Computed values

Calculations on an orthorhombic ScMoB$_2$(010) slab in Amm2, no. 38 (6.5 Å thick) with HSE (remark: doubtful: it includes the strain energy of another functional's geometry) yield a surface energy per unit area of 3.40 J/m^2.